Computed values

Task: estimate the DFT (r2SCAN) result for an O atom (bonded to 1 In and 2 Ga; 3.82 Å from the defect) at interstitial H (charge +1; as a hydroxyl; nearest metals Ga at 2.4 Å, Ga at 2.5 Å, Ga at 2.9 Å, In at 3.0 Å and Ga at 3.1 Å) in amorphous oxide of In and Ga in the atomic ratio 1:5 (remark: not checked against measurements; a learned potential made the glass; includes a lasting rearrangement of the glass; without the cell's charged background, about 0.2 eV higher per unit of positive charge; with the core hole its sign may differ).
Answer: O 1s binding energy shift in the initial-state approximation, relative to the O mean in the pristine film -0.22 eV and initial-state O 1s core-level binding energy shift relative to the same atom in the defect-free structure 0.01 eV

Q: What does DFT (r2SCAN) give for an O atom (bonded to 2 In and 2 Zn; 3.41 Å from the defect) at an O vacancy with one H 2.9 Å away (charge -1; as H on metal; the missing O was bonded to 4 Zn; the metals nearest to the vacant site are Zn at 1.5 Å, Zn at 1.6 Å, Zn at 1.8 Å, Zn at 2.3 Å and Zn at 3.2 Å) in amorphous In-Zn oxide (In:Zn = 1:2) (remark: not checked against measurements; a learned potential made the glass; it may ionize in a larger cell; metals trap two of the electrons, and in HSE06 such forms are almost never as stable as charge +1; without the cell's charged background, about 0.2 eV higher per unit of positive charge; with the core hole its sign may differ)?
A: The O 1s binding energy shift in the initial-state approximation, relative to the O mean in the pristine film is -0.17 eV and the initial-state O 1s core-level binding energy shift relative to the same atom in the defect-free structure is -0.14 eV.

Task: estimate the DFT (r2SCAN) result for an O atom (bonded to 4 In; 3.45 Å from the defect) at an O vacancy with one H 2.4 Å away (charge -1; as H on metal; the missing O was bonded to 2 In, 1 Ga and 1 Zn; the metals nearest to the vacant site are In at 1.5 Å, In at 1.8 Å, Zn at 2.6 Å, Ga at 2.9 Å and Zn at 3.7 Å) in non-crystalline In–Ga–Zn oxide with [In]:[Ga]:[Zn] = 5:1:3 (remark: not checked against measurements; a learned potential made the glass; it may ionize in a larger cell; metals trap two of the electrons, and in HSE06 such forms are almost never as stable as charge +1; without the cell's charged background, about 0.2 eV higher per unit of positive charge; with the core hole its sign may differ).
Answer: O 1s binding energy shift in the initial-state approximation, relative to the O mean in the pristine film 0.21 eV and initial-state O 1s core-level binding energy shift relative to the same atom in the defect-free structure -0.05 eV

Q: What does DFT (r2SCAN) give for an O atom (bonded to 3 Ga; 3.21 Å from the defect) at interstitial H (charge +1; as a hydroxyl; nearest metals Ga at 2.5 Å, Ga at 2.5 Å, Ga at 2.7 Å, Ga at 2.9 Å and Ga at 3.1 Å) in amorphous Ga2O3 (a-Ga2O3) (remark: not checked against measurements; a learned potential made the glass; without the cell's charged background, about 0.2 eV higher per unit of positive charge; with the core hole its sign may differ)?
A: The O 1s binding energy shift in the initial-state approximation, relative to the O mean in the pristine film is 0.51 eV and the initial-state O 1s core-level binding energy shift relative to the same atom in the defect-free structure is 0.05 eV.

Task: estimate the DFT (r2SCAN) result for an O atom (bonded to 4 In; 3.42 Å from the defect) at an O vacancy (charge +2; the missing O was bonded to 3 In; nearest metals In at 2.2 Å, In at 2.3 Å, In at 2.5 Å, In at 3.4 Å and In at 3.4 Å) in amorphous oxide of In and Ga in the atomic ratio 2:1 (remark: not checked against measurements; a learned potential made the glass; without the cell's charged background, about 0.2 eV higher per unit of positive charge; with the core hole its sign may differ).
Answer: O 1s binding energy shift in the initial-state approximation, relative to the O mean in the pristine film 0.89 eV and initial-state O 1s core-level binding energy shift relative to the same atom in the defect-free structure 0.28 eV

Task: estimate the DFT (r2SCAN) result for an O atom (bonded to 1 In and 2 Ga; to 3 Ga without the defect; 3.76 Å from the defect) at interstitial H (charge -1; as a hydroxyl; nearest metals Ga at 2.1 Å, Ga at 2.3 Å, In at 2.4 Å, Zn at 2.7 Å and Zn at 3.2 Å) in non-crystalline In–Ga–Zn oxide with [In]:[Ga]:[Zn] = 2:3:1 (remark: not checked against measurements; a learned potential made the glass; the structure isn't a minimum in HSE06; metals trap two of the electrons, and in HSE06 such forms are almost never as stable as charge +1; without the cell's charged background, about 0.2 eV higher per unit of positive charge; with the core hole its sign may differ).
Answer: O 1s binding energy shift in the initial-state approximation, relative to the O mean in the pristine film 0.02 eV and initial-state O 1s core-level binding energy shift relative to the same atom in the defect-free structure -0.53 eV

Task: estimate the DFT (r2SCAN) result for an O atom (bonded to 4 In; 3.17 Å from the defect) at interstitial H (charge +1; as a hydroxyl; nearest metals In at 2.7 Å, In at 2.7 Å, In at 2.8 Å, Ga at 3.1 Å and In at 3.5 Å) in amorphous oxide of In and Ga in the atomic ratio 3:1 (remark: not checked against measurements; a learned potential made the glass; without the cell's charged background, about 0.2 eV higher per unit of positive charge; with the core hole its sign may differ).
Answer: O 1s binding energy shift in the initial-state approximation, relative to the O mean in the pristine film 0.56 eV and initial-state O 1s core-level binding energy shift relative to the same atom in the defect-free structure 0.33 eV

Task: estimate the DFT (r2SCAN) result for an O atom (bonded to 3 In; 2.82 Å from the defect) at an O vacancy (charge +2; the missing O was bonded to 3 In and 1 Zn; nearest metals In at 2.3 Å, Zn at 2.4 Å, In at 2.7 Å, In at 2.8 Å and In at 3.0 Å) in amorphous oxide of In and Zn in the atomic ratio 2:1 (remark: not checked against measurements; a learned potential made the glass; includes a lasting rearrangement of the glass; without the cell's charged background, about 0.2 eV higher per unit of positive charge; with the core hole its sign may differ).
Answer: O 1s binding energy shift in the initial-state approximation, relative to the O mean in the pristine film -0.04 eV and initial-state O 1s core-level binding energy shift relative to the same atom in the defect-free structure 0.07 eV

Task: estimate the DFT (r2SCAN) result for an O atom (bonded to 4 In; 3.62 Å from the defect) at an O vacancy holding one H (charge +1; as H on metal; the missing O was bonded to 1 In and 2 Zn; nearest metals Zn at 1.8 Å, In at 2.0 Å, Zn at 2.6 Å, Zn at 3.4 Å and Zn at 3.4 Å) in non-crystalline In–Ga–Zn oxide with [In]:[Ga]:[Zn] = 2:1:3 (remark: not checked against measurements; a learned potential made the glass; without the cell's charged background, about 0.2 eV higher per unit of positive charge; with the core hole its sign may differ).
Answer: O 1s binding energy shift in the initial-state approximation, relative to the O mean in the pristine film -0.19 eV and initial-state O 1s core-level binding energy shift relative to the same atom in the defect-free structure 0.05 eV

Task: estimate the DFT (r2SCAN) result for an O atom (bonded to 3 Ga; 3.69 Å from the defect) at interstitial H (charge +1; as a hydroxyl; nearest metals Ga at 2.4 Å, Ga at 2.6 Å, In at 2.6 Å, Zn at 2.8 Å and In at 3.3 Å) in non-crystalline In–Ga–Zn oxide with [In]:[Ga]:[Zn] = 1:4:1 (remark: not checked against measurements; a learned potential made the glass; includes a lasting rearrangement of the glass; without the cell's charged background, about 0.2 eV higher per unit of positive charge; with the core hole its sign may differ).
Answer: O 1s binding energy shift in the initial-state approximation, relative to the O mean in the pristine film -0.28 eV and initial-state O 1s core-level binding energy shift relative to the same atom in the defect-free structure 0.07 eV

Q: What does DFT (r2SCAN) give for an O atom (bonded to 3 In and 1 Zn; 2.51 Å from the defect) at an O vacancy holding one H (charge -1; as H on metal; the missing O was bonded to 1 In, 1 Ga and 2 Zn; nearest metals Zn at 1.6 Å, Ga at 1.7 Å, Zn at 2.0 Å, In at 2.6 Å and Zn at 3.2 Å) in non-crystalline In–Ga–Zn oxide with [In]:[Ga]:[Zn] = 4:2:3 (remark: not checked against measurements; a learned potential made the glass; it may ionize in a larger cell; metals trap two of the electrons, and in HSE06 such forms are almost never as stable as charge +1; without the cell's charged background, about 0.2 eV higher per unit of positive charge; with the core hole its sign may differ)?
A: The O 1s binding energy shift in the initial-state approximation, relative to the O mean in the pristine film is 0.30 eV and the initial-state O 1s core-level binding energy shift relative to the same atom in the defect-free structure is 0.23 eV.

Task: estimate the DFT (r2SCAN) result for an O atom (bonded to 4 Zn; 3.65 Å from the defect) at interstitial H (charge +1; as a hydroxyl; nearest metals Ga at 2.4 Å, Zn at 2.4 Å, Zn at 2.5 Å, Ga at 2.6 Å and Zn at 2.7 Å) in amorphous oxide of Ga and Zn in the atomic ratio 1:5 (remark: not checked against measurements; a learned potential made the glass; without the cell's charged background, about 0.2 eV higher per unit of positive charge; with the core hole its sign may differ).
Answer: O 1s binding energy shift in the initial-state approximation, relative to the O mean in the pristine film -0.48 eV and initial-state O 1s core-level binding energy shift relative to the same atom in the defect-free structure -0.04 eV

Task: estimate the DFT (r2SCAN) result for an O atom (bonded to 2 Ga and 1 Zn; 2.49 Å from the defect) at an O vacancy (charge +2; the missing O was bonded to 3 Ga and 1 Zn; nearest metals Zn at 2.3 Å, Ga at 2.4 Å, Ga at 2.5 Å, Ga at 2.6 Å and Ga at 3.2 Å) in amorphous oxide of Ga and Zn in the atomic ratio 5:1 (remark: not checked against measurements; a learned potential made the glass; includes a lasting rearrangement of the glass; without the cell's charged background, about 0.2 eV higher per unit of positive charge; with the core hole its sign may differ).
Answer: O 1s binding energy shift in the initial-state approximation, relative to the O mean in the pristine film 0.28 eV and initial-state O 1s core-level binding energy shift relative to the same atom in the defect-free structure 0.18 eV

Task: estimate the DFT (r2SCAN) result for an O atom (bonded to 3 Ga; 3.31 Å from the defect) at an O vacancy holding two H (charge 0; as two H on metals; the missing O was bonded to 2 Ga and 2 Zn; nearest metals Ga at 2.2 Å, Ga at 2.4 Å, Zn at 2.5 Å, Zn at 2.6 Å and Ga at 3.6 Å) in amorphous Ga-Zn oxide (Ga:Zn = 2:1) (remark: not checked against measurements; a learned potential made the glass; with the core hole its sign may differ).
Answer: O 1s binding energy shift in the initial-state approximation, relative to the O mean in the pristine film 0.15 eV and initial-state O 1s core-level binding energy shift relative to the same atom in the defect-free structure -0.92 eV

Task: estimate the DFT (r2SCAN) result for an O atom (bonded to 3 In; to 3 In and 1 Zn without the defect; 2.62 Å from the defect) at an O vacancy holding one H (charge +1; as H on metal; the missing O was bonded to 1 In and 2 Zn; nearest metals Zn at 1.8 Å, Zn at 1.9 Å, In at 2.4 Å, In at 3.4 Å and Zn at 3.5 Å) in amorphous In-Zn oxide (In:Zn = 1:1) (remark: not checked against measurements; a learned potential made the glass; without the cell's charged background, about 0.2 eV higher per unit of positive charge; with the core hole its sign may differ).
Answer: O 1s binding energy shift in the initial-state approximation, relative to the O mean in the pristine film -0.02 eV and initial-state O 1s core-level binding energy shift relative to the same atom in the defect-free structure -0.08 eV

Task: estimate the DFT (r2SCAN) result for an O atom (bonded to 1 Ga and 3 Zn; 3.57 Å from the defect) at interstitial H (charge +1; as a hydroxyl; nearest metals Zn at 2.3 Å, Ga at 2.6 Å, Ga at 2.7 Å, In at 2.9 Å and Zn at 2.9 Å) in non-crystalline In–Ga–Zn oxide with [In]:[Ga]:[Zn] = 1:1:4 (remark: not checked against measurements; a learned potential made the glass; without the cell's charged background, about 0.2 eV higher per unit of positive charge; with the core hole its sign may differ).
Answer: O 1s binding energy shift in the initial-state approximation, relative to the O mean in the pristine film -0.19 eV and initial-state O 1s core-level binding energy shift relative to the same atom in the defect-free structure -0.10 eV

Task: estimate the PBEsol on HSE06 geometries result for the model's only O atom bonded to two Hf in the amorphous HfO2 in a stack of a-HfO2 on a-InGaZn4O7 (remark: atoms' shifts narrowly missed their lab check; one small model of the interface).
Answer: initial-state XPS shift of the O 1s line relative to its mean position within the amorphous HfO2 -0.66 eV

Task: estimate the DFT (r2SCAN) result for an O atom (bonded to 1 In and 3 Ga; 3.47 Å from the defect) at interstitial H (charge +1; as a hydroxyl; nearest metals Ga at 2.4 Å, In at 2.6 Å, In at 2.7 Å, Zn at 2.8 Å and In at 3.0 Å) in non-crystalline In–Ga–Zn oxide with [In]:[Ga]:[Zn] = 3:1:1 (remark: not checked against measurements; a learned potential made the glass; without the cell's charged background, about 0.2 eV higher per unit of positive charge; with the core hole its sign may differ).
Answer: O 1s binding energy shift in the initial-state approximation, relative to the O mean in the pristine film 0.46 eV and initial-state O 1s core-level binding energy shift relative to the same atom in the defect-free structure -0.01 eV

Task: estimate the DFT (r2SCAN) result for an O atom (bonded to 4 In; 3.22 Å from the defect) at an O vacancy with one H 2.6 Å away (charge -1; as H on metal; the missing O was bonded to 1 In, 1 Ga and 2 Zn; the metals nearest to the vacant site are Ga at 1.6 Å, In at 1.7 Å, Zn at 2.2 Å, Zn at 2.3 Å and Zn at 3.6 Å) in non-crystalline In–Ga–Zn oxide with [In]:[Ga]:[Zn] = 2:1:1 (remark: not checked against measurements; a learned potential made the glass; metals trap two of the electrons, and in HSE06 such forms are almost never as stable as charge +1; without the cell's charged background, about 0.2 eV higher per unit of positive charge; with the core hole its sign may differ).
Answer: O 1s binding energy shift in the initial-state approximation, relative to the O mean in the pristine film 0.06 eV and initial-state O 1s core-level binding energy shift relative to the same atom in the defect-free structure 0.03 eV

Q: What does DFT (r2SCAN) give for an O atom (bonded to 2 In, 1 Ga and 1 Zn; to 1 In, 1 Ga and 1 Zn without the defect; 2.98 Å from the defect) at an O vacancy holding one H (charge -1; as H on metal; the missing O was bonded to 1 In, 1 Ga and 2 Zn; nearest metals In at 1.6 Å, Ga at 1.6 Å, Zn at 2.5 Å, Ga at 2.9 Å and Zn at 2.9 Å) in non-crystalline In–Ga–Zn oxide with [In]:[Ga]:[Zn] = 1:1:2 (remark: not checked against measurements; a learned potential made the glass; metals trap two of the electrons, and in HSE06 such forms are almost never as stable as charge +1; without the cell's charged background, about 0.2 eV higher per unit of positive charge; with the core hole its sign may differ)?
A: The O 1s binding energy shift in the initial-state approximation, relative to the O mean in the pristine film is -0.24 eV and the initial-state O 1s core-level binding energy shift relative to the same atom in the defect-free structure is -0.14 eV.

Task: estimate the DFT (r2SCAN) result for an O atom (bonded to 1 In and 2 Ga; 3.80 Å from the defect) at an O vacancy (charge 0; the missing O was bonded to 2 In and 1 Ga; nearest metals Ga at 1.6 Å, In at 1.7 Å, In at 2.7 Å, In at 2.9 Å and Ga at 3.4 Å) in amorphous oxide of In and Ga in the atomic ratio 1:2 (remark: not checked against measurements; a learned potential made the glass; with the core hole its sign may differ).
Answer: O 1s binding energy shift in the initial-state approximation, relative to the O mean in the pristine film -0.26 eV and initial-state O 1s core-level binding energy shift relative to the same atom in the defect-free structure -0.21 eV

Task: estimate the DFT (r2SCAN) result for an O atom (bonded to 1 Ga and 2 Zn; 2.75 Å from the defect) at interstitial H (charge -1; as H on metal; nearest metals Zn at 1.7 Å, Zn at 1.8 Å, Zn at 2.7 Å, Zn at 3.0 Å and Zn at 3.3 Å) in amorphous Ga-Zn oxide (Ga:Zn = 1:2) (remark: not checked against measurements; a learned potential made the glass; usually not the lowest form at this charge; includes a lasting rearrangement of the glass; without the cell's charged background, about 0.2 eV higher per unit of positive charge; with the core hole its sign may differ).
Answer: O 1s binding energy shift in the initial-state approximation, relative to the O mean in the pristine film -0.47 eV and initial-state O 1s core-level binding energy shift relative to the same atom in the defect-free structure -0.07 eV

Task: estimate the DFT (r2SCAN) result for an O atom (bonded to 3 In; 2.93 Å from the defect) at interstitial H (charge -1; as a hydroxyl; nearest metals In at 2.3 Å, Zn at 2.4 Å, In at 2.5 Å, In at 2.7 Å and In at 2.9 Å) in amorphous In-Ga-Zn oxide (In:Ga:Zn = 10:1:1) (remark: not checked against measurements; a learned potential made the glass; it may ionize in a larger cell; metals trap two of the electrons, and in HSE06 such forms are almost never as stable as charge +1; includes a lasting rearrangement of the glass; without the cell's charged background, about 0.2 eV higher per unit of positive charge; with the core hole its sign may differ).
Answer: O 1s binding energy shift in the initial-state approximation, relative to the O mean in the pristine film -0.07 eV and initial-state O 1s core-level binding energy shift relative to the same atom in the defect-free structure -0.13 eV

Q: What does DFT (r2SCAN) give for an O atom (bonded to 2 Ga and 1 Zn; to 2 Ga and 2 Zn without the defect; 2.70 Å from the defect) at an O vacancy (charge +2; the missing O was bonded to 2 Ga and 1 Zn; nearest metals Ga at 2.0 Å, Ga at 2.4 Å, Zn at 2.7 Å, Ga at 3.5 Å and Ga at 3.7 Å) in amorphous oxide of Ga and Zn in the atomic ratio 1:1 (remark: not checked against measurements; a learned potential made the glass; without the cell's charged background, about 0.2 eV higher per unit of positive charge; with the core hole its sign may differ)?
A: The O 1s binding energy shift in the initial-state approximation, relative to the O mean in the pristine film is 0.04 eV and the initial-state O 1s core-level binding energy shift relative to the same atom in the defect-free structure is 0.00 eV.